Simulation summary

amorphous SiO2 of ordinary density, built by bond switching, one Ar atom, at one cell's bottleneck, in a ring of 12 Si and 12 O atoms, centred 2.53 Å from the nearest atom of the undisturbed glass, closest contact Ar to O 2.74 Å, at the transition state by r²SCAN+rVV10 (remark: the glass is a bond-switching model) → highest harmonic normal-mode frequency of the gas species with the glass network fixed 200 cm-1, harmonic wavenumber ν̃ of the 2nd highest guest mode in a rigid glass matrix 110 cm-1